| compound | space group | system | theory | result |
|---|---|---|---|---|
| NiO<sub>8</sub>Pt<sub>3</sub> | R-3m | nanosheet, 1 layer | HSE06 hybrid DFT | EA 6.23 eV |
| AgCuGeTe<sub>4</sub>Zn | I-4 | gallium at the zinc position, 1 in 5 | r2SCAN meta-GGA | electronic density of states near the Fermi level (within about 0.4 eV) 0.175 states/eV per atom |
| GeLa<sub>6</sub>Se<sub>5</sub> | C2/m | - | r²SCAN+SOC | computed bandgap 0.00 eV |
| SnGeTe2 | Pm | Al substituting for Ge (site 2 of 2), 1 in 8 | r²SCAN-L | computed ε(lowest unoccupied) − ε(highest occupied) 0.000 eV |